Simulation summary

When BF2 adsorbed on Mo(321) precovered with 23.4 B per nm² (1.11 nm² cell) is calculated with RPBE//rev-vdW-DF2 (remark: the same calculation in rev-vdW-DF2 missed its lab check on clean surfaces; the layer has a lower arrangement that the search missed), the formation energy referenced to gas-phase HF, BH$_{3}$ and H$_{2}$ is -3.15 eV and the ΔE$_{ads}$ relative to the clean surface (positive = weaker adsorption) is -0.39 eV. When interstitial F in amorphous InGaZnO4 (at a site where it rests at charge -1 as a fluoride ion, with F bonded to In at 2.12 Å, In at 2.12 Å, Fermi level at the conduction band minimum, against ½F2) is calculated with r2SCAN (remark: a learned potential made the glass; not checked against measurements; one site in one model), the charged-state formation energy (q = -1) is -3.42 eV. When RuO(acac) adsorbed on Ru(0001) (acac: acetylacetonate) is calculated with rev-vdW-DF2 (remark: this method missed its lab check), the formation energy w.r.t. Ru(s) + CH$_{4}$(g) + H$_{2}$O(g) + H$_{2}$(g) is 4.71 eV.